formula	case	theory	remark	initial-state Zn 1s binding-energy shift (relative to its element's mean in the defect-free film) [eV]	initial-state Zn 1s binding-energy shift (relative to the same atom without the defect) [eV]
InGaZnO4 (amorphous, quench rate = 3 K/ps)	Zn atom (bonded to 4 O; 3.16 Å from the defect) at an O vacancy (charge 0; the missing O was bonded to 2 In and 1 Ga; nearest metals Ga at 1.5 Å, In at 1.8 Å, In at 2.4 Å, Zn at 3.2 Å and Zn at 3.2 Å)	r²SCAN	not checked against measurements; a learned potential made the glass; with the core hole its sign may differ	-0.04	-0.10